DFT results

diamond-cubic Ge [Fd-3m], interstitial C, in the growth that favours it most, with chemical potentials relative to the elements of 0 eV for C by r²SCAN with HSE06 band edges (remark: an unsure finite-size correction; a lower state may be missing; not checked against measurements) => defect formation energy ΔH_D,q (q = +1, E_F = E_V) 4.44 eV, defect formation energy ΔH_D,q (q = 0, E_F = E_V) 4.79 eV, defect formation energy ΔH_D,q (q = -1, E_F = E_V) 5.23 eV, defect formation energy ΔH_D,q (q = -2, E_F = E_V) 6.46 eV, defect formation energy E^f for a mid-gap Fermi level 4.79 eV
zinc monoxide, Y atom occupying a Zn lattice site (YZn), in the growth that favours it most, with chemical potentials relative to the elements of -4.76 eV for Y and 0 eV for Zn by r²SCAN with HSE06 band edges + a hydrogenic model with r²SCAN's band mass (remark: not checked against measurements) => defect formation energy ΔH_D,q (q = 0, E_F = E_V) 1.04 eV
beta-Si3N4 [P63/m], Be on Si's site, in the growth that favours it most, with chemical potentials relative to the elements of -1.91 eV for Be and -1.6 eV for Si by r²SCAN with HSE06 band edges (remark: not checked against measurements) => defect formation energy ΔH_D,q (q = 0, E_F = E_V) 4.16 eV, defect formation energy ΔH_D,q (q = -1, E_F = E_V) 5.16 eV, defect formation energy ΔH_D,q (q = -2, E_F = E_V) 6.92 eV, defect formation energy E^f for a mid-gap Fermi level 1.15 eV
magnesium aluminium oxide spinel [Fd-3m], Be atom occupying an Al lattice site (BeAl), in the growth that favours it most, with chemical potentials relative to the elements of -4.85 eV for Be and -6.77 eV for Al by r²SCAN with HSE06 band edges (remark: not checked against measurements) => defect formation energy ΔH_D,q (q = -1, E_F = E_V) 4.92 eV, defect formation energy E^f for a mid-gap Fermi level 1.33 eV
beta-gallia [C2/m], P atom occupying an O lattice site (PO), on the 4i site with 3 Ga neighbours at a mean 1.87 Å, with the pure elements as reservoirs by HSE06 hybrid DFT (remark: an unsure finite-size correction; not checked against measurements) => defect formation energy ΔH_D,q (q = +5, E_F = E_V) -5.33 eV
1T-hafnium(IV) sulfide [P-3m1], H atom occupying a S lattice site (HS), in the growth that favours it most, with chemical potentials relative to the elements of -0.71 eV for H and -1.85 eV for S by r²SCAN+rVV10 with HSE06 band edges (remark: not checked against measurements) => defect formation energy ΔH_D,q (q = +1, E_F = E_V) 0.16 eV, defect formation energy E^f for a mid-gap Fermi level 1.08 eV
wurtzite CdS [P63mc], Ga on Cd's site, in the growth that favours it most, with chemical potentials relative to the elements of 0 eV for Ga and -0.02 eV for Cd by r²SCAN+rVV10 with HSE06 band edges (remark: not checked against measurements) => defect formation energy ΔH_D,q (q = +1, E_F = E_V) -1.57 eV, defect formation energy E^f for a mid-gap Fermi level -0.46 eV
Pb2ZrTiO6 [R3m], As on O's site, on the 9b site with 1 Zr + 1 Ti + 1 Pb neighbours at a mean 2.19 Å, in the growth that favours it most, with chemical potentials relative to the elements of -0.07 eV for As and -2.35 eV for O by r²SCAN with HSE06 band edges (remark: an unsure finite-size correction; not checked against measurements) => defect formation energy ΔH_D,q (q = +5, E_F = E_V) -6.17 eV
2H-molybdenum(IV) telluride [P6₃/mmc], Si atom occupying a Te lattice site (SiTe), in the growth that favours it most, with chemical potentials relative to the elements of -0.59 eV for Si and -0.3 eV for Te by r²SCAN+rVV10 with HSE06 band edges (remark: not checked against measurements) => defect formation energy ΔH_D,q (q = 0, E_F = E_V) 1.92 eV, defect formation energy E^f for a mid-gap Fermi level 1.92 eV
monoclinic HfO2 [P21/c], interstitial F, in the growth that favours it most, with chemical potentials relative to the elements of -2.79 eV for F by r²SCAN with HSE06 band edges (remark: a lower state may be missing; not checked against measurements) => defect formation energy ΔH_D,q (q = 0, E_F = E_V) 3.08 eV, defect formation energy ΔH_D,q (q = -1, E_F = E_V) 4.09 eV, defect formation energy E^f for a mid-gap Fermi level 1.25 eV
zinc-blende AlP [F-43m], F on P's site, in the growth that favours it most, with chemical potentials relative to the elements of -5.17 eV for F and -1.49 eV for P by r²SCAN with HSE06 band edges (remark: not checked against measurements) => defect formation energy ΔH_D,q (q = +2, E_F = E_V) 0.38 eV, defect formation energy ΔH_D,q (q = +1, E_F = E_V) 1.57 eV, defect formation energy ΔH_D,q (q = 0, E_F = E_V) 2.79 eV, defect formation energy E^f for a mid-gap Fermi level 2.67 eV
ZnInGaO4 [R3m], Si on O's site, on the 3a site with 1 Zn + 3 In neighbours at a mean 2.13 Å, in the growth that favours it most, with chemical potentials relative to the elements of -3.15 eV for Si and -3.07 eV for O by r²SCAN with HSE06 band edges (remark: a lower state may be missing; an unsure finite-size correction; not checked against measurements) => defect formation energy ΔH_D,q (q = +6, E_F = E_V) -7.81 eV, defect formation energy ΔH_D,q (q = +4, E_F = E_V) -5.77 eV, defect formation energy E^f for a mid-gap Fermi level 0.28 eV
hafnium zirconate [P-1], Li in an interstitial position (Liᵢ), an ordered alloy, in the growth that favours it most, with chemical potentials relative to the elements of -0.61 eV for Li by r²SCAN with HSE06 band edges (remark: a lower state may be missing; not checked against measurements) => defect formation energy ΔH_D,q (q = +1, E_F = E_V) -3.25 eV, defect formation energy E^f for a mid-gap Fermi level -0.56 eV
Al7 Ga1 N8 [Cm], Ni in an interstitial position (Niᵢ), an ordered alloy, in the growth that favours it most, with chemical potentials relative to the elements of -0.66 eV for Ni by r²SCAN with HSE06 band edges (remark: a lower state may be missing; an unsure finite-size correction; not checked against measurements) => defect formation energy ΔH_D,q (q = +4, E_F = E_V) 2.09 eV, defect formation energy ΔH_D,q (q = +3, E_F = E_V) 1.57 eV
2H-tungsten(IV) selenide, Hf atom occupying a W lattice site (HfW), in the growth that favours it most, with chemical potentials relative to the elements of -2.79 eV for Hf and 0 eV for W by r²SCAN+rVV10 with HSE06 band edges (remark: not checked against measurements) => defect formation energy ΔH_D,q (q = -1, E_F = E_V) 1.99 eV, defect formation energy ΔH_D,q (q = -2, E_F = E_V) 2.77 eV, defect formation energy E^f for a mid-gap Fermi level 1.24 eV
α-TeO2 [P41212], P on Te's site, in the growth that favours it most, with chemical potentials relative to the elements of -4.32 eV for P and 0 eV for Te by r²SCAN with HSE06 band edges (remark: not checked against measurements) => defect formation energy ΔH_D,q (q = +1, E_F = E_V) -0.29 eV, defect formation energy ΔH_D,q (q = 0, E_F = E_V) 2.00 eV, defect formation energy ΔH_D,q (q = -1, E_F = E_V) 4.47 eV, defect formation energy E^f for a mid-gap Fermi level 1.80 eV
α-antimony tritelluride, H atom occupying a Te lattice site (HTe), on the 6c site with 3 Sb neighbours at a mean 3.00 Å, in the growth that favours it most, with chemical potentials relative to the elements of -0.71 eV for H and -0.22 eV for Te by r²SCAN+rVV10 with HSE06 band edges (remark: an unsure finite-size correction; not checked against measurements) => defect formation energy ΔH_D,q (q = -1, E_F = E_V) 2.38 eV
zircon-type hafnium(IV) silicate, Bi atom occupying a Hf lattice site (BiHf), in the growth that favours it most, with chemical potentials relative to the elements of -1.9 eV for Bi and -9.45 eV for Hf by r²SCAN with HSE06 band edges (remark: not checked against measurements) => defect formation energy ΔH_D,q (q = +1, E_F = E_V) 0.37 eV, defect formation energy ΔH_D,q (q = -1, E_F = E_V) 4.27 eV, defect formation energy E^f for a mid-gap Fermi level 0.65 eV
arsenic(III) selenide [C2/m], B in an interstitial position (Bᵢ), in the growth that favours it most, with chemical potentials relative to the elements of -0.27 eV for B by r²SCAN+rVV10 with HSE06 band edges (remark: a lower state may be missing; not checked against measurements) => defect formation energy ΔH_D,q (q = +3, E_F = E_V) -0.22 eV, defect formation energy ΔH_D,q (q = +2, E_F = E_V) 0.35 eV, defect formation energy ΔH_D,q (q = +1, E_F = E_V) 0.27 eV, defect formation energy ΔH_D,q (q = -1, E_F = E_V) 2.58 eV, defect formation energy ΔH_D,q (q = -2, E_F = E_V) 3.28 eV, defect formation energy ΔH_D,q (q = -3, E_F = E_V) 3.65 eV
orthorhombic germanium(II) selenide, Li atom occupying a Ge lattice site (LiGe), in the growth that favours it most, with chemical potentials relative to the elements of -2.04 eV for Li and 0 eV for Ge by r²SCAN+rVV10 with HSE06 band edges (remark: not checked against measurements) => defect formation energy ΔH_D,q (q = -1, E_F = E_V) 0.96 eV, defect formation energy E^f for a mid-gap Fermi level 0.28 eV
sinoite (disilicon dinitride oxide), Ag in an interstitial position (Agᵢ), in the growth that favours it most, with chemical potentials relative to the elements of 0 eV for Ag by r²SCAN with HSE06 band edges (remark: a lower state may be missing; not checked against measurements) => defect formation energy ΔH_D,q (q = +1, E_F = E_V) -0.80 eV, defect formation energy ΔH_D,q (q = 0, E_F = E_V) 4.18 eV, defect formation energy ΔH_D,q (q = -1, E_F = E_V) 9.12 eV, defect formation energy E^f for a mid-gap Fermi level 2.51 eV
α-aluminium oxide [R-3c], Fe in an interstitial position (Feᵢ), in the growth that favours it most, with chemical potentials relative to the elements of 0 eV for Fe by r²SCAN with HSE06 band edges (remark: a lower state may be missing; an unsure finite-size correction; not checked against measurements) => defect formation energy ΔH_D,q (q = +4, E_F = E_V) -5.28 eV, defect formation energy ΔH_D,q (q = +3, E_F = E_V) -4.71 eV, defect formation energy ΔH_D,q (q = -4, E_F = E_V) 40.96 eV
Al7 B1 N8 [Cm], Hf atom occupying a B lattice site (HfB), an ordered alloy, in the growth that favours it most, with chemical potentials relative to the elements of -1.79 eV for Hf and -0.71 eV for B by r²SCAN with HSE06 band edges + a polaron self-interaction correction (remark: the host itself is unstable; the chemical potentials are unsure; not converged with the cell's size; not checked against measurements) => defect formation energy ΔH_D,q (q = 0, E_F = E_V) 0.02 eV
zinc-blende BP [F-43m], Al on B's site, in the growth that favours it most, with chemical potentials relative to the elements of -0.79 eV for Al and -0.26 eV for B by r²SCAN with HSE06 band edges (remark: not checked against measurements) => defect formation energy ΔH_D,q (q = 0, E_F = E_V) 2.61 eV, defect formation energy E^f for a mid-gap Fermi level 2.61 eV
zinc-blende GaP [F-43m], interstitial Si, in the growth that favours it most, with chemical potentials relative to the elements of 0 eV for Si by r²SCAN with HSE06 band edges (remark: a lower state may be missing; the guest may have taken a host atom's site; not checked against measurements) => defect formation energy ΔH_D,q (q = 0, E_F = E_V) 4.75 eV, defect formation energy ΔH_D,q (q = -1, E_F = E_V) 6.30 eV, defect formation energy ΔH_D,q (q = -2, E_F = E_V) 8.11 eV
rhombohedral yttrium oxide fluoride [R-3m], C atom occupying an Y lattice site (CY), in the growth that favours it most, with chemical potentials relative to the elements of 0 eV for C and -6.25 eV for Y by r²SCAN with HSE06 band edges (remark: not checked against measurements) => defect formation energy ΔH_D,q (q = +1, E_F = E_V) -0.35 eV, defect formation energy ΔH_D,q (q = 0, E_F = E_V) 4.50 eV, defect formation energy ΔH_D,q (q = -1, E_F = E_V) 8.41 eV, defect formation energy ΔH_D,q (q = -2, E_F = E_V) 13.56 eV, defect formation energy E^f for a mid-gap Fermi level 2.97 eV
tellurobismuthite (dibismuth tritelluride), C atom occupying a Bi lattice site (CBi), in the growth that favours it most, with chemical potentials relative to the elements of 0 eV for C and -0.67 eV for Bi by r²SCAN+rVV10 with HSE06 band edges (remark: the defect may not keep this charge in a larger cell; not checked against measurements) => defect formation energy ΔH_D,q (q = +2, E_F = E_V) 4.46 eV
ferroelectric lithium metatantalate [R3c], P atom occupying a Li lattice site (PLi), in the growth that favours it most, with chemical potentials relative to the elements of -0.16 eV for P and -2.07 eV for Li by r²SCAN with HSE06 band edges (remark: not checked against measurements) => defect formation energy ΔH_D,q (q = +4, E_F = E_V) -11.81 eV, defect formation energy ΔH_D,q (q = +3, E_F = E_V) -7.54 eV, defect formation energy ΔH_D,q (q = +2, E_F = E_V) -4.89 eV, defect formation energy E^f for a mid-gap Fermi level -0.94 eV
hexagonal La2O3 [P-3m1], Pd on La's site, in the growth that favours it most, with chemical potentials relative to the elements of -0.51 eV for Pd and -7.53 eV for La by r²SCAN with HSE06 band edges (remark: not checked against measurements) => defect formation energy ΔH_D,q (q = -3, E_F = E_V) 10.10 eV, defect formation energy E^f for a mid-gap Fermi level 0.91 eV
2H-tungsten(IV) sulfide, C in an interstitial position (Cᵢ), in the growth that favours it most, with chemical potentials relative to the elements of 0 eV for C by r²SCAN+rVV10 with HSE06 band edges (remark: a lower state may be missing; not checked against measurements) => defect formation energy ΔH_D,q (q = 0, E_F = E_V) 3.77 eV, defect formation energy ΔH_D,q (q = -1, E_F = E_V) 4.41 eV, defect formation energy ΔH_D,q (q = -2, E_F = E_V) 5.59 eV, defect formation energy E^f for a mid-gap Fermi level 3.62 eV
aluminium antimonide, P atom occupying an Al lattice site (PAl), in the growth that favours it most, with chemical potentials relative to the elements of -0.98 eV for P and -0.48 eV for Al by r²SCAN+rVV10 with HSE06 band edges (remark: not checked against measurements) => defect formation energy ΔH_D,q (q = +2, E_F = E_V) 1.62 eV, defect formation energy ΔH_D,q (q = +1, E_F = E_V) 1.95 eV, defect formation energy ΔH_D,q (q = 0, E_F = E_V) 2.72 eV, defect formation energy ΔH_D,q (q = -1, E_F = E_V) 4.34 eV, defect formation energy ΔH_D,q (q = -2, E_F = E_V) 6.17 eV, defect formation energy ΔH_D,q (q = -3, E_F = E_V) 8.34 eV
As1 In4 P3 [P-43m], Ge atom occupying a P lattice site (GeP), an ordered alloy, with the pure elements as reservoirs by HSE06 hybrid DFT (remark: not converged with the cell's size; not checked against measurements) => defect formation energy ΔH_D,q (q = 0, E_F = E_V) 1.96 eV